Calculated properties

With HSE06, we obtain for Rh$_2$CoNi$_5$Ag$_4$ (P1, triclinic) (remark: doubtful: it includes the strain energy of another functional's geometry) an E$_{mix}$ (ref. RhCo$_3$Ag$_2$ and RhNi$_3$Ag$_2$, both Cm) of -2.814 meV atom⁻¹.